First-principles data

HSE06 gives a 2D sheet of orthorhombic Ge₄SSe₃ (space group No. 36) (1 monolayer) a computed smallest direct gap of 1.733 eV and a hole mass (harmonic mean over directions) of 0.203 m_e.

PBEsol gives the (11-20) surface of GaAl4AsSb4 (space group R3m) (8.6 Å film) a computed smallest direct gap of 1.107 eV.

r²SCAN predicts that a (0001) slab of AcAt₃ (~12 Å thick, outermost At replaced by Br) has a computed smallest direct gap of 2.803 eV.

LDA gives the (110) surface of LaCoC2 (space group Amm2) (11.8 Å film) (remark: doubtful: the gap is so narrow that the bands may be crossed or inverted) a computed smallest direct gap of 0.107 eV.

LDA gives a 2D sheet of monoclinic Sn₃HfS₄Se₄ (space group No. 8) (1 monolayer) a computed smallest direct gap of 0.503 eV.

r²SCAN gives a (010) slab of Zn₃Sr₂O₅ (approximately 8 Å thick, indexed in the unit cell of the ordered structure) a computed smallest direct gap of 2.179 eV.

HISS+SOC gives monoclinic PdTeO₃ (space group No. 11) a computed smallest direct gap of 3.426 eV and a hole mass (harmonic mean over directions) of 1.498 m_e.

PBEsol predicts that a (110) slab of cubic RhKRb₂F₆ (space group No. 225) (slab thickness = 6.3 Å) has a computed smallest direct gap of 2.041 eV.

PBEsol predicts that trigonal ThNa₂F₆ (space group No. 150) has a computed smallest direct gap of 6.750 eV.

r2SCAN+D3(BJ) predicts that a (001) slab of cubic HfS₂ (space group No. 227) (slab thickness = 5.1 Å) has a computed smallest direct gap of 1.918 eV.

HISS+SOC predicts that a (010) slab of orthorhombic CeSr₂O₄ (space group No. 55) (slab thickness = 15.4 Å) has a computed smallest direct gap of 4.695 eV.

PBEsol predicts that a (11-20) slab of trigonal Cd₃S₂Te (space group No. 156) (slab thickness = 4.3 Å) has a computed smallest direct gap of 2.078 eV.

HSE06+D3(BJ) predicts that monoclinic TiCu₂Te₃ (space group No. 11) (remark: doubtful) has a computed smallest direct gap of 0.361 eV.

HSE06 predicts that tetragonal AlZn₂AgSe₄ (space group No. 121) has a computed smallest direct gap of 2.162 eV and a hole mass (harmonic mean over directions) of 0.416 m_e.

HSE12s gives the (11-20) surface of Ca2AgAuAs2 (space group P-6m2) (8.8 Å film) a computed smallest direct gap of 1.064 eV.

HSE06 predicts that hexagonal RbFr₂Sb (space group No. 194) has a computed smallest direct gap of 0.500 eV.

MS1 gives a (110) slab of tetragonal GaNaO₂ (space group No. 122) (slab thickness = 5.5 Å) a computed smallest direct gap of 2.827 eV.

r²SCAN predicts that monoclinic CdFrI₃ (space group No. 12) has a computed smallest direct gap of 3.250 eV.

HSE06 predicts that monoclinic AlGa₂As₃ (space group No. 9) has a computed smallest direct gap of 1.718 eV.

HSE06 gives a (101) slab of TlSe-type InTlTe₂ (slab thickness = 10.8 Å) a computed smallest direct gap of 1.508 eV.

MS-B86bl predicts that a (11-20) slab of hexagonal SnHgCa (space group No. 186) (slab thickness = 9.6 Å) (remark: doubtful: the gap is so narrow that the bands may be crossed or inverted) has a computed smallest direct gap of 0.157 eV.

HISS+SOC gives a (001) slab of monoclinic GaBiO₃ (space group No. 14) (slab thickness = 3.8 Å) a computed smallest direct gap of 5.003 eV.

HISS predicts that CsLiI2 (space group P4/nmm) has a computed smallest direct gap of 5.236 eV.

LDA gives a 2D sheet of rhombohedral ZrS₂ (space group No. 166) (3L) a computed smallest direct gap of 1.506 eV.